Simulation summary

| Compound | Case | Functional | Remark | Result |
|---|---|---|---|---|
| decomposition of surface-bound CH3CH2I to surface-bound CH3CHI and H on Ru(0001) with 4.9 coadsorbed C2H5 per nm² | in-plane cell area 1.02 nm² | RPBE//rev-vdW-DF2 | the layer has a lower arrangement that the search missed; the barrier may be too high, as the path starts above the reactants' lowest state; the layer rearranges into a higher form than its reference, and a lower one may exist; the search may have missed a lower arrangement of the layer; a reactant or product has no intact minimum; the reactant is unbound in this method, so this means little | activation energy (Ea) relative to the adsorbed reactant state 2.01 eV |
| surface decomposition of COOH* to CO2* + H* on the Al termination of NiAl(100) | - | RPBE//rev-vdW-DF2 | - | activation energy (Ea) relative to the adsorbed reactant state 0.97 eV |
| reaction MoHCp(CO)3* → MoHCp(CO)2* + CO* on Mo(110) precovered with 9.1 CO per nm² | in-plane cell area 1.75 nm² | optB88-vdW//rev-vdW-DF2 | the same calculation in rev-vdW-DF2 missed its lab check on clean surfaces' barriers; the saddle has no imaginary mode on a rigid slab | activation energy (Ea) relative to the adsorbed reactant state 0.13 eV; TS energy shift, covered minus clean surface, gas-referenced 1.37 eV |
| RhCl(PF3)2* dissociation to Rh(PF3)2* + Cl* on B/Rh(211) with 11.2 B atoms/nm² | in-plane cell area 1.78 nm² | RPBE//rev-vdW-DF2 | the surface itself rearranges; a bond is so stretched that an adsorbate may be little more than its pieces; it may split as it lands; only an estimate, as no saddle converged | activation energy (Ea) relative to the adsorbed reactant state 0.19 eV |
| dissociation of adsorbed CHCHCCH into adsorbed CHCCHC and H on Ir(100) | - | rev-vdW-DF2 | this method missed its lab check | activation energy (Ea) relative to the adsorbed reactant state 0.84 eV |
| transfer of one hydrogen atom from SiH3Cl* to the surface, leaving SiH2Cl*, on Ni/Si-terminated NiSi(111) at an initial coverage of 7.8 Ni* per nm² | in-plane cell area 1.16 nm² | RPBE//rev-vdW-DF2 | an adsorbed state may be short-lived; it may split as it lands; the saddle is mainly another motion than the bond's breaking | activation energy (Ea) relative to the adsorbed reactant state 0.00 eV |
| dissociation of adsorbed CH3C(C)C(CH)CH3 into adsorbed CH3C(C)C(C)CH3 and H on the Al/Ru-terminated RuAl(110) surface | - | r2SCAN+rVV10//rev-vdW-DF2 | the same calculation in rev-vdW-DF2 missed its lab check; the slab's lower magnetic state isn't used | activation energy (Ea) relative to the adsorbed reactant state 0.18 eV |
| SiClI3* → SiI3* + Cl* on the Mo/Si-terminated (110) surface of tetragonal MoSi2 | - | optB88-vdW//rev-vdW-DF2 | the same calculation in rev-vdW-DF2 missed its lab check | activation energy (Ea) relative to the adsorbed reactant state 0.52 eV; Ea,app (from the gas-phase reactant) -2.64 eV |